Calculated properties

Formula	Space group	Method	Atomic volume [Å3/atom]
ordered MgS₀.₂Se₀.₈	Immm, no. 71	r2SCAN	19.9
As4 Pd2 Sr1	I4/mmm, no. 139	HSE06	23.0